DFT results

Formula  Space group  Theory  Result
hexagonal Cs6PbSe4  P63mc, no. 186  r²SCAN+rVV10  principal EFG component V_zz at the Pb site -4.47 ×10²¹ V/m²; η of the EFG at Pb 0.00
monoclinic Sr2AuIn2  C2/m, no. 12  r²SCAN  bulk modulus B_0 41 GPa
orthorhombic CuNi3O4  Cmmm, no. 65  r²SCAN+U  computed minimum direct band gap 1.45 eV
orthorhombic CsCaCrF6  Imma, no. 74  HSE  magnitude of the largest Cr magnetic moment within atomic spheres 2.42 μB
tetragonal Rb2PBr5  I4mm, no. 107  r²SCAN+rVV10  mean Bader charge on rubidium atoms 0.86 e; mean Bader charge on phosphorus atoms 0.87 e; mean Bader charge on bromine atoms -0.52 e
C12H26Cl2N2O4Pd  P-1  r²SCAN+rVV10  E(VB) − E(VB−1) 0.09 eV
tetragonal Ca2PdGa7  P-4m2, no. 115  r²SCAN  resistivity–mean free path product along the worst axis 34.3 ×10⁻¹⁶ Ω m²
cubic MnRh2Se4  Fd-3m, no. 227  r²SCAN  average QTAIM atomic volume of Mn 15.9 Å^3; average QTAIM atomic volume of Rh 15.5 Å^3; average QTAIM atomic volume of Se 24.6 Å^3